Simulation summary

We ran DFT (PBEsol) on Al6As8GaSc (P3m1) and found that its minimum optical phonon frequency ω_min at the Γ point (imaginary modes negative) is 15.49 1/cm.
We ran SevenNet-0 (machine-learned potential) on C6FeK2MnN6 (Fm-3m) and found that its minimum optical phonon frequency ω_min at the Γ point (imaginary modes negative) is -45.62 1/cm.
We ran DFT (PBEsol) on an isolated sheet of Cl2Mg (strained +0.5% along both in-plane axes) and found that its minimum optical phonon frequency ω_min at the Γ point (imaginary modes negative) is 154.6 1/cm.
When AgCu2SbSe4 (I-42m) is calculated with SevenNet-l3i5 (machine-learned potential), the minimum optical phonon frequency ω_min at the Γ point (imaginary modes negative) is 34.96 1/cm.
When AgAu8Si2 (C2/m) is calculated with PET-OMAD-S (machine-learned potential), the minimum optical phonon frequency ω_min at the Γ point (imaginary modes negative) is 25.92 1/cm.
We ran DFT (PBEsol) on V3Nb7 (C2/m) and found that its minimum optical phonon frequency ω_min at the Γ point (imaginary modes negative) is 83.68 1/cm.
When In2SeS (P21/m) is calculated with PET-OMAD-S+D3(BJ) (machine-learned potential), the minimum optical phonon frequency ω_min at the Γ point (imaginary modes negative) is 38.09 1/cm.
When a sheet of As2Se3 (+1.2% biaxial strain in its plane) is calculated with MACE-MPA-0 (machine-learned potential), the minimum optical phonon frequency ω_min at the Γ point (imaginary modes negative) is 33.66 1/cm.
When Hf2NbS5Te (P3m1) is calculated with rVV10, the minimum optical phonon frequency ω_min at the Γ point (imaginary modes negative) is 19.33 1/cm.
When MnFe2Ni2Ir7 (Cmm2) is calculated with PET-OMat-S (machine-learned potential), the minimum optical phonon frequency ω_min at the Γ point (imaginary modes negative) is 78.43 1/cm.
We ran EAM (force field) on AlPdPt2 (P4/mmm) and found that its minimum optical phonon frequency ω_min at the Γ point (imaginary modes negative) is 95.92 1/cm.
We ran MACE-MPA-0 (machine-learned potential) on GaLi2Rh (F-43m) (+1.2% biaxial strain parallel to (001)) and found that its minimum optical phonon frequency ω_min at the Γ point (imaginary modes negative) is 162.0 1/cm.